First-principles data

Formula	Space group	Functional	Wavelength (dip in reflectance) [nm]	Reflectance (dip in reflectance) [%]
Y3RhIr2Zn2Sn	Amm2	DFT (r2SCAN)	500	51
AuAs3	Pmm2	DFT (r2SCAN)	630	63
Sr2Au3InGa4	P-4m2	DFT (r2SCAN)	670	57
YInSn	P3m1	DFT (r2SCAN)	580	47
BaPd2Zn	R-3m	DFT (r2SCAN)	450	40
La3Mg2Pt3In	Amm2	DFT (r2SCAN)	420	36
NbCoAl2	P4/mmm	DFT (r2SCAN)	460	48
Ca2TaNbN4	P2/m	DFT (r2SCAN)	630	17
PdSeS	P3m1	r2SCAN+rVV10	740	61
Y2Pt4AgAl3	P-4m2	DFT (r2SCAN)	400	36
Y6Mg23Ga	Fm-3m	DFT (r2SCAN)	690	63
SrPd2Al	P6_3/mmc	DFT (r2SCAN)	440	38